First-principles data

Zn6S5Te (P3m1, No. 156), Al_Zn (site 2 of 6), 1/18 substitution; GGA-PBE; substitutional energy: 0.85 eV
Ti4C3N (Pm-3m), S substituting for C, 1 in 12; GGA-PBEsol (remark: doubtful); substitutional energy: 0.13 eV
GeSi2N4 (Pm, No. 6), O_N (site 2 of 8), 1/16 substitution; GGA-PBEsol; substitutional energy: -0.10 eV
V2N3 (P-3m1, No. 164), Ni_V, 1/14 substitution; r²SCAN; substitutional energy: 3.36 eV